{"formula": "KTcO3", "sg": "Pm-3m", "xc": "r²SCAN+rVV10", "calculated density [g cm⁻³]": 5.28, "decomposition energy (negative if stable) [meV per atom]": -34, "crystal binding energy relative to isolated atoms [eV per atom]": 5.08, "DOS at EF [per eV per atom]": 0.28}
{"formula": "AlGe8Sb", "sg": "Pmn21", "xc": "r²SCAN+rVV10", "calculated density [g cm⁻³]": 5.08, "decomposition energy (negative if stable) [meV per atom]": 35, "crystal binding energy relative to isolated atoms [eV per atom]": 3.92}
{"formula": "Sc2Si4O11", "sg": "P-1", "xc": "r²SCAN", "calculated density [g cm⁻³]": 3.22, "decomposition energy (negative if stable) [meV per atom]": 33, "crystal binding energy relative to isolated atoms [eV per atom]": 6.67}
{"formula": "Cs2Ag3GaTe4", "sg": "Ibam", "xc": "r²SCAN+rVV10", "calculated density [g cm⁻³]": 6.06, "decomposition energy (negative if stable) [meV per atom]": -2, "crystal binding energy relative to isolated atoms [eV per atom]": 3.06}
{"formula": "γ-WO₃", "experiment": "density = 7.16 g/cm³ (specific gravity), cohesive energy = 2439.8 kJ/mol (standard enthalpy of atomisation at 298 K)", "xc": "r²SCAN", "calculated density [g cm⁻³]": 7.18, "decomposition energy (negative if stable) [meV per atom]": -48, "crystal binding energy relative to isolated atoms [eV per atom]": 6.44}
{"formula": "orthorhombic Li₂CrO₃", "sg": "Fddd, orthorhombic", "xc": "r²SCAN+U", "calculated density [g cm⁻³]": 3.88}
{"formula": "rhombohedral Mg₃B₄", "sg": "R3̄m, rhombohedral", "xc": "rev-vdW-DF2", "calculated density [g cm⁻³]": 2.44, "decomposition energy (negative if stable) [meV per atom]": 8, "DOS at EF [per eV per atom]": 0.25}
{"formula": "cubic LiCuS", "sg": "F4̄3m, cubic", "xc": "r²SCAN", "calculated density [g cm⁻³]": 4.03, "decomposition energy (negative if stable) [meV per atom]": 29, "crystal binding energy relative to isolated atoms [eV per atom]": 3.65}
{"formula": "monoclinic Mg₂Cd₈Sb₃As₁₇", "sg": "C2, monoclinic", "xc": "r²SCAN+rVV10", "calculated density [g cm⁻³]": 5.60, "decomposition energy (negative if stable) [meV per atom]": 25, "crystal binding energy relative to isolated atoms [eV per atom]": 2.66}
{"formula": "Sr3SnS4", "sg": "R3m", "xc": "r²SCAN", "calculated density [g cm⁻³]": 3.85, "decomposition energy (negative if stable) [meV per atom]": 3, "crystal binding energy relative to isolated atoms [eV per atom]": 4.53}
{"formula": "hexagonal Mn₄Fe₃", "sg": "P6/mmm, hexagonal", "xc": "r²SCAN", "calculated density [g cm⁻³]": 6.99, "decomposition energy (negative if stable) [meV per atom]": 67, "crystal binding energy relative to isolated atoms [eV per atom]": 3.78, "DOS at EF [per eV per atom]": 0.70}
{"formula": "monoclinic Y₉HgTaMo₅O₃₂", "sg": "P2, monoclinic", "xc": "r²SCAN", "calculated density [g cm⁻³]": 5.92, "decomposition energy (negative if stable) [meV per atom]": 26, "crystal binding energy relative to isolated atoms [eV per atom]": 6.45}
{"formula": "monoclinic Pb₂Ni₃O₈", "sg": "C2/m, monoclinic", "xc": "r²SCAN+U", "calculated density [g cm⁻³]": 7.29, "decomposition energy (negative if stable) [meV per atom]": 170}
{"formula": "tetragonal RbK₃Ta₄O₁₂", "sg": "P4/mmm, tetragonal", "xc": "r²SCAN", "calculated density [g cm⁻³]": 7.24}
{"formula": "orthorhombic Ta₂VRe₂", "sg": "Cmcm, orthorhombic", "xc": "r²SCAN", "calculated density [g cm⁻³]": 16.69, "decomposition energy (negative if stable) [meV per atom]": 43, "crystal binding energy relative to isolated atoms [eV per atom]": 7.45, "DOS at EF [per eV per atom]": 0.27}
{"formula": "rhombohedral Hf₂O(SO₄)₃", "sg": "R3̄c, rhombohedral", "xc": "r²SCAN", "calculated density [g cm⁻³]": 4.62, "decomposition energy (negative if stable) [meV per atom]": 16, "crystal binding energy relative to isolated atoms [eV per atom]": 5.44}